Calculations on CsKAsH (space group P3m1) (at the lattice parameters of CsKPH) with LDA (remark: doubtful: it relaxed to a cell whose proportions differ from the given one's by over 8%) yield a lowest optical phonon at the zone centre (negative if imaginary) of 67.42 cm⁻¹. Calculations on ordered Rb0.5Cs0.5ScTe2 (space group P-6m2) with PET-MAD-S 1.6 (machine-learned potential) yield a lowest optical phonon at the zone centre (negative if imaginary) of 32.69 cm⁻¹. With LDA, we obtain for Na2Li2SnO4 (space group C2/m) (uniaxial [100] strain of -1.5%) an energy relative to the unstrained cell of 0.873 meV/atom and a uniaxial stress, positive in tension of -1.591 GPa. Calculations on ordered In0.75Ga0.25P0.5As0.5 (space group Amm2) (+3.38% shear, axes [100] and [010]) with GW (G0W0 from HSE06) yield a theoretical band gap of 0.9 eV.